Calculated properties

compound; symmetry; functional; remark; Debye characteristic temperature from elastic data [K]
In2Al2AsSb3; Amm2; LDA; doubtful; 237.4
Cd8SeS3Te4; P3m1; Stillinger-Weber (force field); -; 230.4